Compound, Case, Theory, Remark, Result
pristine monoclinic HfO2(-111), "surface Hf atom (bonded to 5 O, and to O of the adsorbate; 1.1 Å below the adsorbate-free surface's top heavy atom) beside intact adsorbed CF3COOH, at a coverage of 0.76/nm²", HSE06 ΔSCF on r2SCAN+rVV10 geometries, "its lab check passed, but had no case like this; at best metastable, as a reacted form is lower; a bond of the surface opens; less sure for a transition metal in a compound", core-level Hf 4f7/2 binding-energy shift (relative to the substrate's own line) -0.02 eV
"missing O atom with S added, near the boundary of amorphous HfO2 on amorphous In3GaZn2O8", "a-HfO2 side of interface 1, d = 0.1 Å", DFT-HSE06, one site in one model; the defect moves or rebonds away from this site; this method missed its lab check, isotropic S-33 hyperfine coupling of the atom with the most spin (charge state +5) 28.0 MHz